crystal  theory  remark  valence band offset (WS2 relative to PtS2) [eV]
1L-PtS2/1L-WS2  r2SCAN+rVV10 with HSE06 band edges  this method failed a lab check: barrier for holes  1.03